Computed values

Q: What does r2SCAN on r2SCAN+rVV10 geometries give for the reaction Si-OH + HF → Si-F + H2O of one molecule with one Si-OH bond in amorphous SiO2 with one OH group to six Si (modelled as Si36O75H6) (lowest found in a search over such bonds) (remark: the same calculation in r2SCAN+rVV10 missed its lab check on reaction energies; the glass is a bond-switching model)?
A: The reaction energy (from the free gas and the empty glass, with the by-product removed to the gas, negative if favourable) is -0.43 eV.

Task: estimate the r2SCAN+rVV10 result for the reaction Hf(NMe2)4 → Hf(NMe2)3* + NMe2* (Hf(NMe2)4 = tetrakis(dimethylamido)hafnium) at a full inhibitor layer of trimethoxy(propyl)silane (bound by Si(nPr)(OMe)3 → SiC5H13O2* + CH2O* + ½ H2; 2.0 per nm²) on bare Mo(110) (1.54 nm² cell) (remark: not checked against measurements; the inhibitors move aside, over an unknown barrier).
Answer: reaction energy (from the separated reactants to the adsorbed products) -0.23 eV